Simulation summary

Q: What does DFT (r2SCAN) give for Ce8C3O4N (R-3m, No. 166)?
A: The closest Ce–C contact distance is 2.55 Å, the closest Ce–N contact distance is 2.55 Å and the closest Ce–O contact distance is 2.56 Å.

Q: What does DFT (r2SCAN) give for MoPt2Zn (P4/mmm)?
A: The CIELAB lightness L* is 80, the redness (a*) is 2, the colour coordinate b* is 0.00 and the C* (CIELAB color) is 2.

Task: estimate the r2SCAN+rVV10 result for CuBaS3 (P2_1, No. 4).
Answer: ρλ figure of merit along the worst transport axis 84.9 ×10⁻¹⁶ Ω m²

Task: estimate the DFT (r2SCAN) result for AgSrP2O7 (P2_1/c, No. 14).
Answer: maximum sphere-projected spin moment 0.49 μB, average spin splitting within 1 eV below the valence band maximum 0.007 eV and mean spin-splitting energy over the first 1 eV of the unoccupied bands 0.003 eV

Task: estimate the hybrid DFT (HSE06) result for RhCrO4 (I4_1md, No. 109).
Answer: largest magnitude of the magnetisation integrated over one Cr-centred atomic sphere 1.96 μB, largest magnitude of the magnetisation integrated over one Rh-centred atomic sphere 0.49 μB and largest magnitude of the magnetisation integrated over one O-centred atomic sphere 0.19 μB

Task: estimate the DFT (r2SCAN) result for AlGaV4N2 (P-6m2, No. 187).
Answer: average net Bader charge per V atom 1.05 e, average net Bader charge per Ga atom -0.65 e, average net Bader charge per Al atom -0.15 e and average net Bader charge per N atom -1.70 e

Q: What does r2SCAN+rVV10 give for La2AsICl (P3m1, No. 156)?
A: The mean atomic volume is 32.9 Å³ per atom.

Task: estimate the DFT (r2SCAN) result for Li5ThP3 (Cmcm).
Answer: average electron effective mass 0.42 m_0

Q: What does r2SCAN shifted to the HSE06 gap give for NaMg4(AsO4)3 (I-42d)?
A: The E_onset (direct absorption, α = 1/μm) is 5.82 eV, the calculated blueshift of the absorption onset from the bandgap is 0.21 eV, the E_onset (direct absorption, α = 10/μm) is 6.49 eV, the 589 nm absorption coefficient due to k-conserving transitions is 0.00 per μm and the ideal solar conversion efficiency of a 0.5 micron thick PV cell without phonon-assisted absorption is 0.0 %.

Task: estimate the DFT (r2SCAN) result for PtRhCa2P2 (Pmc2_1, No. 26).
Answer: Rh 4d PDOS per atom integrated over occupied states 8.6, occupied Rh 4d band centre relative to EF -2.35 eV, Pt 5d PDOS per atom integrated over occupied states 9.1, occupied Pt 5d band centre relative to EF -3.81 eV, P 3p PDOS per atom integrated over occupied states 4.1 and occupied P 3p band centre relative to EF -3.47 eV

Q: What does DFT (r2SCAN) give for Zn2AuLa2 (C2/m, No. 12)?
A: The ρλ figure of merit along the worst transport axis is 33.4 ×10⁻¹⁶ Ω m².

Q: What does DFT (r2SCAN) give for Fr3LaF6 (C2/m)?
A: The La 5d PDOS per atom integrated over occupied states is 1.0, the La 5d-band center vs. VBM (occupied states) is -1.34 eV, the La 4f PDOS per atom integrated over occupied states is 0.2, the La 4f-band center vs. VBM (occupied states) is -0.62 eV, the F 2p PDOS per atom integrated over occupied states is 5.7 and the F 2p-band center vs. VBM (occupied states) is -0.82 eV.

Task: estimate the DFT (r2SCAN) result for TaHfN2 (Pbcm, No. 57).
Answer: g(EF) 0.28 per eV per atom

Q: What does DFT (r2SCAN) give for SrLa2Zn2Ga2 (R-3m)?
A: The La 5d PDOS per atom integrated over occupied states is 2.5, the occupied La 5d band centre relative to EF is -2.15 eV, the La 4f PDOS per atom integrated over occupied states is 0.2, the occupied La 4f band centre relative to EF is -1.17 eV, the Zn 3d PDOS per atom integrated over occupied states is 9.9 and the occupied Zn 3d band centre relative to EF is -7.61 eV.

Task: estimate the hybrid DFT (HSE06) result for NpLiSeS (R3m, No. 160).
Answer: calculated smallest direct gap 1.42 eV

Task: estimate the r2SCAN+U+rVV10 result for CrSrCs2Cl6 (I4/mmm, No. 139).
Answer: convex hull distance ΔE_hull 27 meV per atom and density 3.39 g/cm3